Computed values

At the DFT (PBEsol) level, the (11-20) facet of BaMg2Zn2Ge2 (space group R-3m, No. 166) (6.7 Å film) shows a WF of 3.53 eV.

At the DFT (r2SCAN) level, the (100) facet of PtCuAl4 (space group C2/m, No. 12) (13.4 Å film) shows a WF of 4.31 eV.

At the DFT (r2SCAN) level, the (100) facet of RuB2 (ruthenium diboride) (space group Pmmn, No. 59) (10.0 Å film) shows a WF of 5.00 eV.

At the r2SCAN+D3(BJ)-ATM+SOC level, a two-dimensional crystal of Pd5SnTe2 (space group I4/mmm, No. 139) (2 layers) shows a WF of 4.50 eV.